At the r2SCAN meta-GGA level, monoclinic Nb5ZrC5 (space group C2/m) shows a mean atomic volume of 12.4 A^3/atom. At the r2SCAN meta-GGA level, Tb5Zn2Sb (space group I4/mcm) shows a theoretical density of 8.31 g/cc, an energy relative to competing phases of -1 meV/atom and an electronic density of states at the Fermi level N(E_F) of 0.61 per eV per atom. According to r2SCAN+rVV10, the (001) orthorhombic MgSrBaAs2 surface (space group Cmc21) (remark: may be polar) has a surface energy σ of 0.82 J m⁻². At the r2SCAN meta-GGA level, the (113) tetragonal CuHfSiAs surface (space group P4/nmm) shows a WF of 4.49 eV. At the Meep, on r2SCAN+U with the gap of HSE06 level, trigonal V2Sc4O9 (space group P-3c1) shows a wire-grid polarisation extinction ratio for 248 nm light of 3.8 dB and a wire-grid transmittance T at λ = 248 nm of 87 %. According to the Boltzmann equation for a metal (on r2SCAN's electron-phonon coupling, with PBEsol's spin-orbit correction), trigonal Hf3Sc2N4 (space group P-3m1) has a r2SCAN electron mean free path at 300 K, including any spin-orbit correction of 4.8 nm, a r2SCAN electron-phonon resistivity at 300 K, SOC-corrected where applicable of 53.39 uOhm cm, an electrical resistivity of a square nanowire 8 nm wide at 300 K (r2SCAN, with any SOC correction) of 78.9 uOhm cm, a Drude scattering time τ at 300 K of 10.04 fs, a resistivity anisotropy ρ_max/ρ_min (r2SCAN, with any spin-orbit correction) of 1.08 and a r2SCAN electron-phonon resistivity at 300 K in the lowest-resistivity direction, including any SOC correction of 50.61 uOhm cm. According to r2SCAN meta-GGA, the (530) tetragonal Nb5Te4 surface (space group I4/m) has a WF of 4.07 eV. According to r2SCAN meta-GGA, monoclinic Au4PdMg (space group C2/m) has a theoretical density of 15.06 g/cc, an energy relative to competing phases of 28 meV/atom, a crystal binding energy relative to isolated atoms of 3.58 eV per atom and an electronic density of states at the Fermi level N(E_F) of 0.28 per eV per atom. At the Meep, on r2SCAN level, orthorhombic ZrSc3N4 (space group Cmmm) shows a wire-grid polarisation extinction ratio for 365 nm light of 12.9 dB and a wire-grid transmittance T at λ = 365 nm of 75 %. According to r2SCAN+rVV10, orthorhombic SnHfSe3 (space group Pnma) has a shear modulus of 18 GPa and a Young's modulus of 44 GPa. According to r2SCAN meta-GGA, hexagonal Zr3Hf (space group P63/mmc) has a theoretical density of 8.10 g/cc, an energy relative to competing phases of 34 meV/atom and an electronic density of states at the Fermi level N(E_F) of 0.70 per eV per atom. According to PBEsol, for the best-conducting or the mean polarisation, tetragonal Ti3Si (space group P42/n) (wavelength: 555, thickness: 10) (remark: above a zero of ε1 at 1.13 eV that is too damped to count) has an energy of the lowest-lying plasmon mode for the most conducting or the mean polarization of 17.27 eV. At the r2SCANh level, Sr2Ti6O11N2 (space group C2/m) (remark: without LO-TO splitting) shows a top zone-centre optical mode of 897 cm-1. At the r2SCAN, Reuss's bound at 300 K level, ErNi5B2 (space group Immm) shows a Reuss bulk modulus K_R at 300 K (r2SCAN) of 191.5 GPa. At the Boltzmann equation in r2SCAN level, BeGeAsP (space group Cc) shows a fractional contribution of intermode tunnelling to κ_ph at T = 300 K from the phonon Boltzmann equation in r2SCAN of 0.00 %, a lattice thermal conductivity anisotropy κ_max/κ_min at 300 K (r2SCAN) of 1.09, a lowest directional κ_L at 300 K (r2SCAN) of 46.02 W/m-K, a mode-averaged phonon linewidth normalized by frequency at 300 K with the r2SCAN meta-GGA of 0.3 % and a Tr(κ_L)/3 at 300 K from DFT (r2SCAN) and the Boltzmann transport equation of 47.64 W/m-K. At the r2SCAN meta-GGA level, orthorhombic AuRb2I4 (space group Pbam) shows a magnetic moment of 0.00 Bohr magnetons per atom.